First-principles data

Calculations on a neutral interstitial B atom (Bᵢ) in tetragonal Ti₃Al (trititanium aluminide) in I4/mmm, No. 139 (36-atom supercell) with HISS yield an electronic density of states near the Fermi level (within about 0.4 eV) of 0.585 states/eV per atom.

Calculations on an Ag atom occupying a Pd lattice site (Ag_Pd) in Heusler TiPd₂Sn in Fm-3m, No. 225 (sublattice concentration 1/16) with hybrid DFT (HSE06) yield an electronic density of states near the Fermi level (within about 0.4 eV) of 0.411 states/eV per atom.

With r²SCAN+rVV10, we obtain for Pb substituting for Ga (site 1 of 3) in FeGa in R-3m (1 in 13) an electronic density of states near the Fermi level (within about 0.4 eV) of 0.480 states/eV per atom, a spin polarization ratio near the Fermi energy of -61.36 %, a total magnetization of the cell of 29.84 μ_B and a maximum site-projected spin moment of 2.644 μ_B.

With r²SCAN-L, we obtain for neutral Nb on the Ta site (Nb_Ta) (site 2 of 2) in trigonal TaNb₂CN₂ in P3m1, No. 156 (48-atom supercell) an electronic density of states near the Fermi level (within about 0.4 eV) of 0.323 states/eV per atom.